DFT results

Q: What does DFT-r2SCAN give for an In atom (neighbours O at 2.05, 2.07, 2.08, 2.20 and 2.29 Å; nearest metal Zn at 3.15 Å; 2.67 Å from the defect) at interstitial H (charge +1; as a hydroxyl; nearest metals In at 2.5 Å, In at 2.7 Å, In at 2.7 Å, Zn at 2.7 Å and Ga at 2.7 Å) in non-crystalline InGaZnO₄ formed by cooling at 3 kelvin per picosecond (remark: such values missed their lab check, which had only other elements; a learned potential made the glass)?
A: The ¹¹⁵In quadrupolar coupling constant C_Q is 359 MHz and the quadrupole asymmetry parameter η is 0.66.

Task: estimate the RPBE at r2SCAN's lattice result for the H–O complex (Hᵢ–Oᵢ) in ordered Hf₀.₅Zr₀.₅O₂ in Pc, no. 7 (polar orthorhombic phase, Hf and Zr in alternate (001) planes, charge -3, C1 symmetry, local vibrational mode: the highest of 4).
Answer: harmonic vibrational frequency (96-site supercell, single k-point) 1657 cm^-1

Q: What does transition-state theory on RPBE//r2SCAN+rVV10 give for the etch step (*O)Si(OH)3 + H2O(g) → *OH + Si(OH)4(g) (H2O breaking the last Si-O back bond, with a neighbouring group of the surface as the proton's relay; once the site has reacted with 1 H2O) on α-quartz SiO₂(0001) with a geminal silanol density of 9.7 nm⁻² (cell area 1.44 nm²) (remark: r2SCAN+rVV10 missed its lab check on barriers; a higher saddle may lie on the way)?
A: The log10 of the reaction rate per free site in s⁻¹ from the gas phase at 1 Torr and 25 °C is -28.4, the log10 of the reaction rate per free site in s⁻¹ from the gas phase at 1 Torr and 250 °C is -15.8, the log10 of the reaction rate per free site in s⁻¹ from the gas phase at 1 Torr and 600 °C is -9.0, the log10 of the forward rate constant (s⁻¹) at 25 °C, starting from the adsorbed reactant is -21.3 and the log10 of the forward rate constant (s⁻¹) at 250 °C, starting from the adsorbed reactant is -7.1.

Task: estimate the DFT-HSE06 result for monoclinic (P21/c) HfO2 with Ca on 6.25% of the cation sites and compensating vacancies on 3.12% of the O sites (stress-free, one quasi-random Hf30Ca2O62 cell).
Answer: mean static dielectric constant at fixed strain 16.8, lowest eigenvalue of the clamped static dielectric tensor 14.6, ε2^S (static, ε1^S ≤ ε2^S ≤ ε3^S, principal values) 17.3 and largest principal static relative permittivity ε^S 18.4

Task: estimate the r2SCAN+rVV10 result for La-substituted wurtzite Al₀.₇₅Sc₀.₂₅N (4.17% cation-site substitution) (0 GPa, one Al₃₄Sc₁₂La₂N₄₈ quasirandom supercell, spatially uniform +P to −P switching through P6_3/mmc) (remark: not checked against measurements).
Answer: polarisation switching barrier 176.4 meV per formula unit, end-point energy difference of the switching path (final minus initial) at fixed dopant arrangement 12.2 meV per formula unit and switched charge density along c divided by two (Ps) 115.0 μC/cm2

Q: What does PBEsol on r2SCAN+rVV10 geometries give for the 8-formula-unit anatase TiO₂ cell containing 2 substitutional Ga_Ti and 2 interstitial Li_i (lowest-energy configuration found, relaxed to zero stress, space group P1̄, parent anatase axes with a ≤ b) (remark: not checked against measurements)?
A: The mean Born effective charge Z*aa of O is -2.97 e, the mean oxygen dynamical effective charge along the b axis is -2.84 e, the mean Z*cc(O) is -2.59 e, the mean Born effective charge Z*aa of Li is 0.98 e, the mean lithium dynamical effective charge along the b axis is 0.98 e and the mean Z*cc(Li) is 1.07 e.

Q: What does DD-RSH-CAM give for an interstitial C atom in CuAu-ordered Ga₀.₅Al₀.₅As in P4̄m2, no. 115 (atomically ordered alloy) (remark: a lower state may be missing; a charge may not be stable; this method missed its lab check on levels)?
A: The ZPL position for hole capture by a center of charge -1 is 1.30 eV, the relaxation energy for hole capture in charge state -1 is 0.75 eV, the free-to-bound emission peak (radiative hole capture, initial q = -1) is 0.55 eV and the FWHM at 300 K of the luminescence from hole capture by a centre of charge -1 is 0.48 eV.

Q: What does DFT-r2SCAN give for a Ga atom (bonded to 4 O; 2.51 Å from the defect) at interstitial H (charge -1; as H on metal; nearest metals Ga at 1.5 Å, Ga at 2.5 Å, In at 2.6 Å, In at 3.0 Å and In at 3.1 Å) in amorphous In-Ga-Zn oxide (In:Ga:Zn = 2:2:1) (remark: not checked against measurements; a learned potential made the glass; usually not the lowest form at this charge; includes a lasting rearrangement of the glass; without the cell's charged background, about 0.2 eV higher per unit of positive charge; with the core hole its sign may differ)?
A: The Ga 1s binding energy shift without final-state effects, relative to the Ga average in the defect-free film is 0.06 eV and the initial-state chemical shift of the Ga 1s XPS binding energy from the same atom's defect-free value is -0.04 eV.

Task: estimate the CCSD(T)//ωB97X-D3(BJ) result for the gas-phase dissociation SiH3CH2SiH2Me → SiH2Me + CH2SiH3 (parent molecule: 1,3-disilabutane) (remark: not checked against measurements).
Answer: bond dissociation energy at 0 K 3.79 eV

Q: What does r2SCAN on HSE06 geometries give for the O–vacancy complex (O(C)–V(C)) in 3C-carborundum (3C polytype, charge +1, spin 1/2, about Cs symmetry, nucleus: Si with 4 C at 1.88 to 1.91 Å, 3.06 Å from the atom with the most spin, mean of 2 alike)?
A: The integrated spin magnetization in the atom's Voronoi volume is 0.007 electrons.

Task: estimate the RPBE on r2SCAN geometries result for [001](100) slip in RuTi in Pm3̄m, no. 221 (remark: not checked against measurements).
Answer: unstable stacking fault energy γ_usf with relaxation only normal to the slip plane 2317 mJ/m²

Q: What does DFT-HSE06 give for oxygen-vacancy–fluorine complex near the interface of an amorphous HfO₂ film on amorphous InGaZnO₄ (0.0 Å from interface 1 on the amorphous HfO₂ side) (remark: one site in one model; includes a wider rearrangement of the stack; a lower structure may be missing; not checked against measurements)?
A: The energy released on binding a free F atom, with the Fermi level at the valence-band maximum of amorphous InGaZnO₄ is 1.77 eV, the energy gain on capture of a free F atom (positive if bound), Fermi level at the centre of the a-InGaZnO₄ gap is 3.08 eV and the detachment energy of fluorine as a free atom when the Fermi level lies at the conduction band edge of amorphous InGaZnO₄ is 4.39 eV.

Q: What does rev-vdW-DF2 give for the reaction Ti(N(CH3)2)2(CH3)Cl* + H* → Ti(N(CH3)2)2Cl* + CH4* on Al-terminated Al3Ti(110)?
A: The Ti–C distance in the transition state, breaking bond is 2.29 angstrom, the r(C···H) of the newly forming bond in the transition structure is 1.50 angstrom, the abs(ν_imag) at the TS, rigid slab is 1001 cm^-1, the net Bader charge of the adsorbate at the transition state is -1.52 e and the E_ZPE(TS) − E_ZPE(IS) is -0.02 eV.

Task: estimate the RPBE//rev-vdW-DF2 result for the reaction SiBr2I2* → SiBrI2* + Br* on Si-terminated C54-TiSi2(111) (remark: the path may rise further; only an estimate, as no saddle converged; further bonds break past the saddle; the reactant is unbound in this method, so this means little).
Answer: transition-state energy relative to the adsorbed reactant 0.49 eV

Task: estimate the CCSD(T)//ωB97X-D3(BJ) result for the reaction GaH(PH₃)(g) → GaH(g) + PH₃(g) (remark: not checked against measurements).
Answer: bond dissociation energy at 0 K 0.18 eV

Task: estimate the rev-vdW-DF2 result for a substitutional W impurity at a lattice site 1.2 Å beneath the (110) surface of Rh.
Answer: W height above the topmost atoms of the clean surface -1.15 angstrom, off-site relaxation distance of tungsten 0.05 angstrom, nearest-neighbor W–Rh distance 2.58 angstrom, AIM atomic charge q_W 1.07 e and maximal displacement magnitude among host atoms 0.06 angstrom

Task: estimate the r2SCAN on PBEsol geometries result for tungsten on the ruthenium site at the prism-plane a-type edge dislocation in elemental ruthenium in P6₃/mmc, no. 194 (1/3⟨11-20⟩(11̄00) slip system, line direction ξ = [0001], 1 defect per 8.5 Å of line length) (remark: this method missed its lab check in other metals).
Answer: dislocation binding energy Eb (Eb > 0 means attraction) 0.45 eV

Q: What does r2SCAN-D4//ωB97X-D3(BJ) give for the ionizing electron–BH₃(OH₂) collision in the gas phase that yields the BH₃ cation, a neutral H₂O fragment and 2 free electrons (remark: not checked against measurements)?
A: The thermodynamic threshold energy at 0 K is 12.25 eV.

Q: What does DFT-PBEsol give for a B1-MgO/B1-CaO (001) superlattice (repeated bilayers of 1 and 1 cation planes, free of stress, P4/mmm symmetry, pseudocubic axes chosen so that a ≤ b) (remark: the same calculation in PBEsol on the r2SCAN+rVV10 structure missed its lab check)?
A: The ε∞ along a is 3.72, the high-frequency dielectric constant along b is 3.72 and the optical dielectric constant along the c axis is 3.68.

Task: estimate the ωB97X-D3(BJ) result for the gas-phase reaction HfCp2Cl2 + Si(OH)(CH3)(OSiH3)2 → Hf(OSi(CH3)(OSiH3)2)CpCl2 + CpH (second reactant: a molecular model of a silanol beside a methyl; surface modeled: a low-k organosilicate).
Answer: change in entropy from reactants to products at 298 K and 1 bar -11.0 J/(mol K) and zero-point energy difference (products minus reactants) -3.6 kJ/mol

Q: What does CCSD(T)//ωB97X-D3(BJ) give for gaseous NbH4 (name: niobium tetrahydride) (remark: not checked against measurements)?
A: The IP_vert is 8.30 eV, the adiabatic IP (cation undergoes rearrangement) is 7.77 eV, the vertical electron affinity is 1.50 eV, the AEA is 1.73 eV and the anion vertical electron detachment energy (VEDE) is 1.82 eV.

Q: What does transition-state theory on rev-vdW-DF2//r2SCAN+rVV10 give for the reaction [C4H9S]* + Ru(C6H6)(chd) → [C4H9S]Ru(C6H6)* + chd (Ru(C6H6)(chd) = (benzene)(1,3-cyclohexadiene)ruthenium) at a full inhibitor layer of butanethiol (bound by BuSH → C4H9S* + ½ H2; 5.6 per nm²), less one molecule per cell, on TiN (100), bare (at a gas pressure of 10 Pa, in a 1.78 nm² simulation cell) (remark: not checked against measurements; a higher saddle may lie on the way; from a constrained structure, not a true saddle; the reference layer relaxed to a lower form; with estimated vibrations)?
A: The Arrhenius parameter Ea for the rate constant from the adsorbed state at 250 °C is 4.34 eV, the log10 of the rate constant from the adsorbed state in s⁻¹ at 250 °C is -28.8 and the log10 of the reaction probability at 250 °C is -42.5.

Q: What does optB86b-vdW give for an antiparallel bilayer of HfS2 sliding from AbC AcB to AbC BaC stacking (sites lettered from the bottom, anions in capitals) (remark: not checked against measurements)?
A: The unit-cell parameter frozen at the single-layer value is 3.612 angstrom, the change in the electrostatic potential rise from the vacuum below to the vacuum above is -92.6 mV, the magnitude of ΔP_2D/2 on switching (out-of-plane dipole per unit area) is 0.410 pC/m, the single-layer 2D elastic constant C11 is 84.6 N/m and the single-layer 2D elastic constant C12 is 14.8 N/m.

Task: estimate the LDA on r2SCAN geometries result for the four-layer hexagonal inclusion on (111) in elemental lead in Fm3̄m, no. 225 (two-interface total) (remark: not checked against measurements).
Answer: planar fault energy 99.6 mJ/m²

Q: What does DFT-r2SCAN give for an O atom (bonded to 3 In and 1 Zn at 2.01 to 2.21 Å) in amorphous In-Ga-Zn oxide (In:Ga:Zn = 1:1:4) (defect-free, quenched sample 4) (remark: such values missed their lab check; a learned potential made the glass)?
A: The ¹⁷O C_Q is 1.66 MHz and the quadrupole asymmetry parameter η is 0.60.

Task: estimate the rev-vdW-DF2//r2SCAN+rVV10 result for the reaction Cu* + Hhfac(g) → Cu(hfac)* + H* (on O) at a top Cu atom (originally bonded to 1 O) on bare Cu2O(111) (1.24 nm² cell) (remark: not checked against measurements).
Answer: ΔE of ligand uptake -1.22 eV

Q: What does HSE06 + Boltzmann transport with a constant relaxation time give for ScAuAl in P6̄2c, no. 190 (r2SCAN-relaxed structure) (remark: the same calculation in r2SCAN missed its lab check on Hall coefficients for a constant mean free path; so anisotropic that a polycrystal's value can lie far from the mean)?
A: The ordinary RH at 295 K (H ∥ a, low-field limit, negative if electron-like) is 3.18 ×10⁻¹⁰ m³/C, the ordinary part of the weak-field Hall coefficient at 295 K for H//c (RH < 0 if electron-like) is 41.2 ×10⁻¹⁰ m³/C and the direction-averaged ordinary low-field Hall coefficient RH at 295 K (negative for electrons) is 15.9 ×10⁻¹⁰ m³/C.

Task: estimate the r2SCAN+rVV10 result for cation–anion co-doped tetragonal ZrO₂ (P42/nmc) with Ta on 3.12% of cation sites and N on 1.56% of anion sites (fully relaxed, single Zr₃₁TaO₆₃N SQS).
Answer: effective coordination number of tantalum 4.5, mean Ta bond length 1.958 angstrom, effective coordination number of zirconium 6.7, mean Zr bond length 2.155 angstrom, effective coordination number of oxygen 3.3 and mean O bond length 2.150 angstrom

Task: estimate the r2SCAN-D4//ωB97X-D3(BJ) result for the gas-phase dissociation TiCpMe3 → TiCpMe2 + CH3 (remark: not checked against measurements).
Answer: bond dissociation energy at 0 K 2.38 eV

Task: estimate the r2SCAN+rVV10 result for the reaction O-H* + Ru(PhEt)(Et-chd) → O-Ru(Et-chd)(PhEt·H)* (Ru(PhEt)(Et-chd) = (1-ethyl-1,4-cyclohexadiene)(ethylbenzene)ruthenium) on amorphous WO3 with 4.1 OH per nm² (a model of tungsten's native oxide) (1.46 nm² cell) (remark: this method missed its lab check on barriers; a lower path may exist; one patch of a glass that a learned potential made).
Answer: transition-state energy relative to the separated reactants -0.48 eV and largest barrier from any local minimum along the path 1.13 eV

Task: estimate the PBE0-D3(BJ) on r2SCAN+rVV10 geometries result for one CH4 molecule in amorphous Si4O5N2 (at one cell's bottleneck, in a ring of 6 Si, 1 N and 5 O atoms, centred 2.07 Å from the nearest atom of the undisturbed glass, closest contact H to O 1.82 Å) (remark: not checked against measurements; a learned potential made the glass).
Answer: activation energy for permeation, from the gas phase to the top of the easiest path through the glass 3.20 eV and diffusion barrier (highest point on the lowest-barrier path through the glass, relative to the lowest-energy site) 3.21 eV

Q: What does r2SCAN-D4//ωB97X-D3(BJ) give for the gas-phase ion-pair formation e⁻ + RuF3 → RuF2⁺ + F⁻ + e⁻ (remark: not checked against measurements)?
A: The thermodynamic threshold energy at 0 K is 10.41 eV.